Task: estimate the DFT (PBE) result for LiAg (P4/mmm) (1 + 1 superlattice).
Answer: computed band gap 0.00 eV